Q: What does HSE06 give for a Ga–vacancy defect pair (Ga_Al–v_N) in AlN (charge -2, spin 1/2, about Cs symmetry, nucleus: Al with 4 N at 1.88 to 1.91 Å, 3.32 Å from the atom with the most spin, mean of 2 alike) (remark: the isotropic part lacks core polarization)?
A: The isotropic ²⁷Al hyperfine coupling a is 15.5 MHz and the axial ²⁷Al hyperfine coupling b (A∥ = a + 2b) is 1.05 MHz.